rocksalt CTa (Fm-3m), substitutional Hf on the Ta site
functional: r2SCAN meta-GGA
remark: not checked against measurements
trace of the relaxation volume tensor: 2.3 Å3
biaxial strain coefficient of the formation energy, (001) plane, tensile strain positive: -79 meV/%
formation energy change per unit tensile strain under [100] uniaxial stress: -33 meV/%